First-principles data

α-cristobalite SiO2(101) with 4.9 single silanols per nm², surface O atom (bonded to Si, and to Hf of the adsorbate; 0.3 Å below the adsorbate-free surface's top heavy atom) beside the adsorbed product of the step O-Hf(OMe)3* + H2O → O-Hf(OH)(OMe)2* + MeOH (earlier: Hf(OMe)4 monomer binds at O-H and loses OMe as MeOH), coverage 0.61 per nm²
functional: r²SCAN on r²SCAN+rVV10 geometries
remark: the product may have lower forms
ground-state QTAIM charge of O: -1.46 e
O Bader charge (core-hole state, incl. hole charge): -0.82 e

a-HfO$_2$ (6.7 F/nm²), surface O atom (bonded to H and 3 Hf; 3.4 Å below the adsorbate-free surface's top heavy atom) beside reacted acetic acid (split into C2H3O2 (on Hf) and H (on O)), adsorption density 0.84 nm⁻²
functional: r²SCAN on r²SCAN+rVV10 geometries
remark: one small patch, and a learned potential made the glass; the surface is metastable, as it has a lower form; other products may be lower
ground-state QTAIM charge of O: -1.30 e
O Bader charge (core-hole state, incl. hole charge): -0.91 e

alpha-aluminum(III) oxide (space group R-3c, no. 167), scandium replacing aluminum, charge 0, atom: O with 3 Al at 1.84 to 1.98 Å and 1 Sc at 2.13 Å, 2.1 Å from the defect
functional: r2SCAN meta-GGA
O Bader charge q (ground state): -1.61 e
Bader charge difference Δq of O (defective minus pristine crystal): 0.06 e

hydroxylated m-ZrO$_2$(-111) slab with 4.5 bridge-bonded OH per nm² of surface, surface O atom (bonded to 3 Zr, and to Si of the adsorbate; 0.7 Å below the adsorbate-free surface's top heavy atom) beside reacted Si(nPr)Cl3 (split into C3H7Cl2Si (on O and Zr) and Cl (on Zr)), adsorption density 0.75 nm⁻²
functional: r²SCAN on r²SCAN+rVV10 geometries
remark: other products may be lower
ground-state QTAIM charge of O: -1.50 e
O Bader charge (core-hole state, incl. hole charge): -0.91 e